{"compound": "EuCoGe3", "space_group": "I4mm", "system": "(100) surface, 8.5 Å film", "method": "DFT-PBEsol", "electronic density of states near the Fermi level (within about 0.2 eV) [states/eV per atom]": 1.250, "degree of spin polarisation around EF [%]": 47.40, "largest local magnetic moment (spin contribution) [μ_B]": 6.747}
{"compound": "HfPdSi2", "space_group": "Pmc21", "method": "EV93", "electronic density of states near the Fermi level (within about 0.2 eV) [states/eV per atom]": 0.487}